Calculated properties

When the etch step H2O2(g) → H2O (near the surface, with no covalent bond to it) + O (on the site's neighbour Si and a further C), with the surface's Si-C parted (the first reaction of H2O2 near the C-Si back bond of (*Si)3CH) on H/4H-SiC(000-1) at a coverage of one H on every surface C site (0.98 nm² slab model) is calculated with r²SCAN+rVV10 (remark: on the hexagonally stacked one of this polytype's two terraces; charges from the smooth valence density), the summed Bader partial charge of the atoms supplied by the gas (after reaction, before product desorption) is -1.42 e.

We ran r²SCAN+rVV10 on the etch step SF4(g) → F (on 2 Ga) + SF3 (on 1 O) (SF4 breaking its S-F bond) on pristine (010) facet of β-phase Ga2O3 (1.37 nm² slab model) (remark: the surface is metastable, as it has a lower form; charges from the smooth valence density) and found that its summed Bader partial charge of the atoms supplied by the gas (after reaction, before product desorption) is -0.22 e.

We ran r²SCAN+rVV10 on the etch step COF2(g) → COF (on 1 Al and 1 O) + F (on 1 Al), with the surface's Al-Al, Al-O and Al-O parted (COF2 breaking its C-F bond) on clean α-Al2O3(0001) surface (1.37 nm² slab model) (remark: charges from the smooth valence density) and found that its Σq_Bader (gas-derived atoms, TS) is -0.16 e and its summed Bader partial charge of the atoms supplied by the gas (after reaction, before product desorption) is -0.38 e.

When the etch step HCl(g) → Cl (held as an anion, near the surface but with no covalent bond to it) + H (on 1 O) (HCl splitting its H-Cl bond, starting over Ta and O) on amorphous Ta2O5 surface with a coverage of 4.7 OH/nm² (1.27 nm² slab model) is calculated with r²SCAN+rVV10 (remark: one patch of a glass that a learned potential made; the surface is metastable, as it has a lower form; charges from the smooth valence density), the summed Bader partial charge of the atoms supplied by the gas (after reaction, before product desorption) is -0.08 e.

When the etch step *ZrF3 + HF(g) → *ZrF3-F + H (on 1 F) (HF splitting its H-F bond; once the site has reacted with 3 HF) on bare (001) surface of monoclinic ZrO2 (1.07 nm² slab model) is calculated with r²SCAN+rVV10 (remark: the surface is metastable, as it has a lower form; charges from the smooth valence density), the Σq_Bader (gas-derived atoms, TS) is -0.03 e.